Computed values

| formula | case | theory | remark | result |
|---|---|---|---|---|
| amorphous-phase InGaZnO4 | O atom (bonded to 3 In and 1 Ga; 3.04 Å from the defect) at interstitial H (charge +1; as a hydroxyl; nearest metals Ga at 2.4 Å, In at 2.5 Å, In at 2.7 Å, In at 2.9 Å and In at 3.0 Å) | r²SCAN | not checked against measurements; a learned potential made the glass; without the cell's charged background, about 0.2 eV higher per unit of positive charge; with the core hole its sign may differ | O 1s BE shift (initial state only) vs. mean O BE of the defect-free film 0.32 eV; O 1s binding energy shift in the initial-state approximation, relative to the same atom without the defect 0.20 eV |
| a-HfO2 slab with 6.7 surface OH per nm² | WF6 adsorbed, surface cell area 1.19 nm² | rev-vdW-DF2//r2SCAN+rVV10 | not checked against measurements; includes a rearrangement of the surface; one patch of a glass that a learned potential made | adsorption energy for molecular (undissociated) adsorption, negative if favorable -1.96 eV |
| non-crystalline In–Ga–Zn oxide with [In]:[Ga]:[Zn] = 1:3:2 | 96 O atoms, no defects, quench #7 | r²SCAN | not checked against measurements; a learned potential made the glass | site-to-site standard deviation of the initial-state oxygen 1s core-level shift 0.35 eV; minimum minus mean O 1s binding energy in the initial-state approximation -0.82 eV; ΔBE_max(O 1s) (initial-state approximation, referenced to the site average) 0.91 eV |
| a-Al2O3 slab with 7.2 surface OH per nm² | reaction [C2H5O]* + Mo(cht)(CO)3 → [C2H5O]Mo(cht)(CO)2* + CO (Mo(cht)(CO)3 = tricarbonyl(cycloheptatriene)molybdenum) at a full inhibitor layer of ethanol (bound by EtOH + OH* → C2H5O* + H2O; 5.4 per nm²), A = 1.11 nm², P = 10 Pa | transition-state theory on rev-vdW-DF2//r2SCAN+rVV10 | not checked against measurements; a spectator ligand has slipped on or left its metal; an unconfirmed saddle; one patch of a glass that a learned potential made; the separated products may be too high; the slab has a lower form; with estimated vibrations | log10 of the net rate per site in s⁻¹ at 150 °C, ignoring competing reactions -27.7; log10 of the net rate per site in s⁻¹ at 250 °C, ignoring competing reactions -22.8; log10 of the net rate per site in s⁻¹ at 350 °C, ignoring competing reactions -19.5 |
| pristine Mo(110) | surface Mo atom (bonded to 10 Mo, and to N of the adsorbate; 0.2 Å above the adsorbate-free surface's top heavy atom; one of 2 alike) beside intact adsorbed Hf(NMe2)4, at a coverage of 0.89/nm² | r2SCAN+rVV10 | - | smallest bond length d(Mo–Mo) 2.72 Å; upper end of the Mo–Mo bond-length range 3.22 Å; Mo–N bond length to the adsorbate 2.32 Å |
| gas-phase ion-pair formation e⁻ + HfEtCl2 → HfCl2⁻ + C2H5⁺ + e⁻ | - | r2SCAN-D4//ωB97X-D3(BJ) | not checked against measurements | thermodynamic threshold energy at 0 K 9.99 eV |
| bare Si0.5Ge0.5(100), with buckled dimers (p(2×2)) | one impact of a neutral 25 eV Ar atom, incident along the normal, aimed at a point 0.1 Å from the highest Si atom, on a line that passes 0.10 Å from Si 0.9 Å below the top and 1.97 Å from Ge 3.1 Å below the top, slab at 0 K, at the moment of the greatest force on the projectile | HSE06 on r2SCAN geometries | not checked against measurements; one trajectory, not a mean | P.E. w.r.t. the resting slab and a non-interacting projectile 12.56 eV |
| a-SiO2 slab with 4.1 surface OH per nm² | reaction [C6H4N3]* + MoO2Cl2 → Cl* + [C6H4N3]MoO2Cl at a full inhibitor layer of benzotriazole (bound by benzotriazole + OH* → C6H4N3* + H2O; 2.1 per nm²), less one molecule per cell,, surface cell area 1.45 nm² | ωB97M-V//r2SCAN+rVV10 | not checked against measurements; one patch of a glass that a learned potential made; the reference layer relaxed to a lower form; the slab has a lower form | reaction energy with the products still adsorbed, referenced to the separated reactants -0.29 eV |
| p(2×2) asymmetric-dimer phase of bare Si(100) | band of the antisymmetric deformation of CH3 bonded to N (4 modes per cell) at the reacting site after the step SiMe3(NMe2) → SiMe3* + NMe2*, 1.2 nm² surface cell | r2SCAN+rVV10 | not checked against measurements; this method's intensities are noisy on Si and Ge, and weak ones by twofold or more; the product may have lower forms | out-of-plane IR intensity per cell 9.3 km/mol |
| the gas-phase dissociative electron attachment e⁻ + Mo(EtCp)(NO) → Mo(EtCp) + NO⁻ | - | r2SCAN-D4//ωB97X-D3(BJ) | not checked against measurements; a ground state's spin is unsure | thermodynamic threshold energy at 0 K 3.56 eV |
| pristine Ru(0001) | Hf atom (bonded to 4 Cl, and to 2 Ru of the surface) of intact adsorbed HfCl4, at a coverage of 0.99/nm² | r2SCAN ΔSCF on r2SCAN+rVV10 geometries | its lab check passed, but had no case like this; its calibration, in a metal, may not carry over; less sure for a transition metal in a compound | hafnium 4f7/2 electron binding energy below the Fermi level after calibration against a single experimental peak 15.57 eV |
| wurtzite ZnO with 50% Mg on the cation sublattice | (0001) thin film under +1% biaxial strain, one quasirandom Zn24Mg24O48 supercell | LDA | not checked against measurements | lattice constant a 3.247 Å; unit-cell parameter c 5.028 Å |